WC gives Nb3VN4 (space group Pm-3m) (remark: doubtful) a spin polarisation near the Fermi level of 8.96 %. r²SCAN gives Pb2ZrNbO6 (space group P4mm) a formation energy per atom of -2.5 eV/atom.